{"formula": "Pt4Tb3Si4", "sg": "#71", "xc": "DFT-r2SCAN", "bulk modulus B_0 [GPa]": 155}
{"formula": "AgMgTb", "sg": "#189", "case": "pair: Ag Mg", "xc": "a learned potential, in random cells that it relaxed and DFT didn't", "MLFF-predicted energy of ordering for MLFF-relaxed structures not relaxed in DFT [meV per atom]": 116}
{"formula": "GaRb3Sb2", "sg": "#72", "xc": "HSE06 with spin-orbit coupling", "HSE06 direct–fundamental gap difference including SOC [eV]": 0.01, "E_g(HSE06) − E_g(HSE06+SOC) [eV]": 0.11}
{"formula": "Ni2LiSe2(0001) surface", "sg": "#164", "xc": "the study of adsorption in BEEF-vdW (on RPBE's structures)", "standard deviation of the chlorine adsorption energy over the BEEF-vdW ensemble [eV]": 0.25}
{"formula": "Mn2ErGe2(102) surface", "sg": "#139", "xc": "r2SCAN+rVV10", "surface energy σ [J m-2]": 1.49}
{"formula": "Sn16Zn15OsAs24N8(110) surface", "sg": "#1", "xc": "DFT-r2SCAN", "remark": "perhaps lowered by a distortion", "surface energy σ [J m-2]": 0.65}
{"formula": "Zn2HgSeS2", "sg": "#36", "xc": "DFT-HSE06", "computed min. direct gap [eV]": 1.91, "computed band gap including spin-orbit coupling [eV]": 1.88}
{"formula": "BaMgTe2", "sg": "Pnma", "case": "(103) surface", "xc": "DFT-r2SCAN", "ionization potential (IP) [eV]": 4.81}
{"formula": "Ho2Te5", "sg": "#63", "xc": "rev-vdW-DF2", "remark": "4f moments left out", "net magnetization [μ_B/atom]": 0.00}
{"formula": "Sr3Ga2O6", "sg": "I4/mmm", "case": "Mg on Ga's site", "xc": "the study of a defect (r2SCAN, against HSE06's band edges, with one trapped carrier's self-interaction removed)", "defect formation energy (DFE) with E_F at the center of the band gap, under defect-favoring growth conditions [eV]": 0.04}
{"formula": "Hf2Al4C5", "sg": "R-3m", "case": "temperature: 1600", "xc": "PET-MAD, by classical dynamics at 300 K", "α_L(300 K) from MD with a universal MLIP [ppm/K]": 8.9}
{"formula": "TmSc(BO3)2", "sg": "R-3", "xc": "DFT-r2SCAN", "remark": "4f moments left out", "net magnetization [μ_B/atom]": 0.00}
{"formula": "Al3Pd2La(11-21) surface", "sg": "#191", "xc": "DFT-r2SCAN", "work function [eV]": 3.86}
{"formula": "V3AsN", "sg": "Cmcm", "xc": "r2SCANh", "average volume per atom [Å3/atom]": 12.3}
{"formula": "KMgSbTe3", "sg": "P21/m", "xc": "r2SCAN+rVV10", "E_form [eV atom⁻¹]": -0.74}
{"formula": "Ti6C3N2H(100) surface", "sg": "#12", "xc": "the study of adsorption in BEEF-vdW (on RPBE's structures)", "standard deviation of the hydrogen adsorption energy over the BEEF-vdW ensemble [eV]": 0.12}